* juangodoyite Na2Cu(CO3)2 (P21/c): r²SCAN shear modulus G 21.1 GPa, E-modulus 55.8 GPa, transverse contraction ratio 0.32, mass density 3.01 g cm⁻³, modulus of hydrostatic compression 48.7 GPa, A^U 0.91; vs experiment: density = 2.984 g/cm³ (juangodoyite, powder, calculated from X-ray cell)
* Co1 Ga2 Ru1 (P4/mmm, tetragonal): r²SCAN shear modulus G 104 GPa, E-modulus 266 GPa, transverse contraction ratio 0.27, mass density 9.77 g cm⁻³, modulus of hydrostatic compression 194 GPa, A^U 0.15
* Mn1 Nb1 Sb1 (F-43m, cubic): r²SCAN shear modulus G 70.2 GPa, E-modulus 174 GPa, transverse contraction ratio 0.24, mass density 7.96 g cm⁻³, modulus of hydrostatic compression 110 GPa, A^U 0.00
* Co3 Mn1 Te4 (P-43m, cubic): r²SCAN shear modulus G 17.9 GPa, E-modulus 43.8 GPa, transverse contraction ratio 0.23, mass density 5.88 g cm⁻³, modulus of hydrostatic compression 26.7 GPa, A^U 0.31
* Co9 La1 Si4 (I4/mcm, tetragonal): r²SCAN shear modulus G 78.0 GPa, E-modulus 206 GPa, transverse contraction ratio 0.32, mass density 7.49 g cm⁻³, modulus of hydrostatic compression 191 GPa, A^U 0.38
* Be1 Cd3 S4 (I-42m, tetragonal): r²SCAN shear modulus G 24.6 GPa, E-modulus 66.0 GPa, transverse contraction ratio 0.34, mass density 4.47 g cm⁻³, modulus of hydrostatic compression 68.1 GPa, A^U 0.81
* K4Au2BiSb (Amm2): r²SCAN+rVV10 shear modulus G 8.8 GPa, E-modulus 22.9 GPa, transverse contraction ratio 0.31, mass density 5.45 g cm⁻³, modulus of hydrostatic compression 18.8 GPa, A^U 2.4
* Ba3 O1 P2 (Pbam, orthorhombic): r²SCAN+rVV10 shear modulus G 23.5 GPa, E-modulus 60.0 GPa, transverse contraction ratio 0.28, mass density 5.10 g cm⁻³, modulus of hydrostatic compression 42.3 GPa, A^U 0.71